First-principles data

PW6B95-D3(BJ)//ωB97X-D3(BJ) run on Zr(N(CH3)2)4 + Si2H6 → ZrH(N(CH3)2)3 + CH3N(CH3)SiH2SiH3 (gas phase) (remark: not checked against measurements) finished: reaction enthalpy at 298 K = 53.4 kJ/mol
ωB97M-V//ωB97X-D3(BJ) run on abstraction reaction Ni(TMEDA)Cl2 + F -> Ni(CH3N(CH3)CH2CHN(CH3)CH3)Cl2 + HF (gas phase), tmeda: tetramethylethylenediamine (remark: this method missed its lab check on transition metals' reaction enthalpies; spin-contaminated) finished: reaction enthalpy at 298 K = -185.4 kJ/mol, Gibbs energy of reaction at 100 °C and 1 bar = -197.6 kJ/mol, Gibbs energy of reaction at 200 °C and 1 bar = -200.5 kJ/mol, Gibbs energy of reaction at 300 °C and 1 bar = -203.4 kJ/mol, Gibbs energy of reaction at 400 °C and 1 bar = -206.3 kJ/mol